## Sc2InN3 (010) surface (Pmmn), t_film = 4.5 Å
WC results
electron affinity (EA): 2.51 eV